Computed values

r2SCAN+SOC run on MoIr₄Cu₃Al₄ (100) (C2), 12.2 Å thin film finished: electronic DOS in a window of about ±0.2 eV centered on the Fermi energy = 0.520 states/eV per atom
HSE06 hybrid DFT run on Au₃InSb₂ (110) (I4/mmm), 5.6 Å thin film finished: calculated band gap = 0.00 eV
DFT (PBEsol) run on Ni₅As (C2/m) finished: enthalpy of formation = -0.14 eV per atom
DFT-LDA run on Bi₃Sb₃S₂Te₇ (P1) finished: calculated min. direct gap = 0.700 eV
HSE06 hybrid DFT run on B₆PAs₃Sb₂ (P3m1) finished: calculated max. energy gap near E_F = 1.047 eV, calculated HOMO-LUMO gap = 1.047 eV
r2SCAN meta-GGA run on IrRhGa8Al2 (I422) finished: mass per unit volume = 7.600 g/cm3, average nearest-neighbor distance ⟨d_NN⟩ = 2.570 Å, length of lattice vector a = 6.418 Å, lattice parameter c = 9.619 Å, average distance from Ir to its 10 nearest neighbors = 2.612 Å, average distance from Rh to its 10 nearest neighbors = 2.603 Å
DFT (PBEsol) run on ZrCuSn (112̄0) (P6̄m2), 8.8 Å thin film finished: vacuum work function = 4.25 eV
DFT-LDA run on ZrSnSe₄, 2D sheet finished: electron affinity = 5.78 eV